Q: What does HSE06 with spin–orbit coupling give for electron transport in pyrochlore-type In<sub>2</sub>O<sub>7</sub>Pd<sub>2</sub>?
A: The maximum power factor divided by relaxation time at 300 K is 17 ×10¹⁰ W/(m K² s), the maximum power factor divided by relaxation time at 600 K is 27 ×10¹⁰ W/(m K² s) and the maximum power factor divided by relaxation time at 900 K is 31 ×10¹⁰ W/(m K² s).